Computed values

Calculations on a v_Au⁰ center in Mg₄Rh₂AuCu (R3̄m) (periodic cell with 32 atoms) with r2SCAN meta-GGA yield a D(E) averaged from about 0.4 eV below to about 0.4 eV above E_F of 0.357 states/eV per atom. Calculations on a v_Au⁰ center in LaAu₂Zn₂ (I4/mmm) (periodic cell with 25 atoms) with HSE06 hybrid DFT yield a D(E) averaged from about 0.4 eV below to about 0.4 eV above E_F of 0.480 states/eV per atom.